formula & symmetry & system & method & result \\
\hline
Rh1 S3 Sb1 & P2$_1$/m & two-dimensional structure, 1L & r2SCAN+D3(BJ) & average distance from each atom to its closest neighbor 2.428 Å; thickness d from the bottommost to the topmost atom 6.104 Å; cell parameter a 3.633 Å; unit cell dimension b 6.309 Å \\
LaAg$_2$Al$_2$ intermetallic & I4/mmm & (100)-oriented surface, 6.7 Å thick layer & r²SCAN & average distance from each atom to its closest neighbor 2.728 Å; slab thickness between the outermost nuclei 4.549 Å; minimum distance between any two atoms 2.495 Å \\
Ni$_2$AuZn intermetallic & - & slab cut parallel to the (100) plane, approximately 8 Å thick, indexed in the ordered unit cell, with Pt on the outermost Au sites & PBEsol & average distance from each atom to its closest neighbor 2.539 Å; thickness d from the bottommost to the topmost atom 6.485 Å; shortest interatomic distance between a substituted site and the remainder of the film 2.536 Å \\
SrSc$_4$Ni$_5$ intermetallic & P4/mmm & (110)-oriented surface, 4.5 Å thick layer & r²SCAN & average distance from each atom to its closest neighbor 2.472 Å; slab thickness between the outermost nuclei 3.113 Å; minimum distance between any two atoms 2.324 Å \\